{"compound": "ZrNbGa", "space_group": "P4/nmm", "system": "neutral Nb vacancy, supercell of 24 atoms", "method": "r2SCAN+D3(BJ)-ATM+SOC", "D(E) averaged from about 0.4 eV below to about 0.4 eV above EF [states/eV per atom]": 0.769}
{"compound": "MgTiCuIn", "system": "slab model of the (110) surface, thickness: approx. 11 Å", "method": "DFT-PBEsol", "unit cell dimension a [Å]": 4.272, "length of lattice vector b [Å]": 7.548, "mean NN distance [Å]": 2.656, "z_max − z_min of the atomic positions [Å]": 9.006}
{"compound": "InAl5P4Sb2", "space_group": "P3m1", "system": "Te substituting for Sb (next to 1 Al and 3 In), 1 in 6", "method": "DFT-r2SCAN", "unit cell dimension a [Å]": 4.046, "unit cell dimension c [Å]": 20.26, "mean dopant-site bond length (CN = 4) [Å]": 2.781, "volumetric strain based on volume per atom [%]": -0.349}
{"compound": "Na2FeSe2", "space_group": "Ibam", "system": "neutral Se vacancy, supercell of 30 atoms", "method": "vdW-DF2", "remark": "not the ground state", "total spin moment per cell [μB]": 22, "maximum spin magnetic moment on a single atom [μB]": 3.292}
{"compound": "Pr2Ni2ON3", "space_group": "Fmmm", "method": "DFT-PBEsol", "heat of formation [eV per atom]": -1.24}
{"compound": "KTlO2", "space_group": "R-3m", "system": "H substituting for O, 1 in 26", "method": "DFT-r2SCAN", "substitutional energy [eV]": 3.18}
{"compound": "Fe3Co2Pt", "space_group": "P-3m1", "method": "DFT-r2SCAN", "remark": "without LO-TO splitting", "highest optical phonon frequency at Γ [cm-1]": 271}
{"compound": "ScAgSn2Se4", "space_group": "P2/m", "system": "neutral Sc-on-Sn antisite defect (site 2 of 2), 32 atoms per supercell, pure elements as reference", "method": "SevenNet-0 (machine-learned potential)", "defect formation enthalpy ΔHf [eV]": -2.98}
{"compound": "Rh2Ir5Pt", "space_group": "C222", "method": "DFT-PBEsol", "average volume per atom [A^3/atom]": 14.0}
{"compound": "CsHgBiF6 (11-20) surface", "space_group": "P312", "system": "film thickness 9.4 Å", "method": "HSE12+SOC", "IP [eV]": 7.64}
{"compound": "Co2PtNi8", "space_group": "C2/m", "system": "(100) surface, 18.4 Å film", "method": "DFT-r2SCAN", "specific surface energy [J/m^2]": 2.75}
{"compound": "Hf5Ge3", "space_group": "P63/mcm", "method": "rSCAN", "D(E) averaged from about 0.4 eV below to about 0.4 eV above EF [states/eV per atom]": 0.462}